Calculated properties

With DFT-r2SCAN, we obtain for Ni substituting for Cr in Y2CrFe (R3m) (1 in 7) a DOS within ~0.4 eV of EF of 1.038 states/eV per atom.
Calculations on Au_Cu (next to 12 Cu) in Ag-Cu compound AgCu4 (I4/mmm) (site fraction 1/20) with DFT (LDA) yield a DOS within ~0.4 eV of EF of 0.278 states/eV per atom.